First-principles data

| compound | symmetry | method | formation enthalpy [eV atom⁻¹] |
|---|---|---|---|
| Fe6RuGe | P4/mmm | PET-OMat-S (machine-learned potential) | 0.0 |
| In2Ga2N2AsSb | C2 | DFT (r2SCAN) | -0.1 |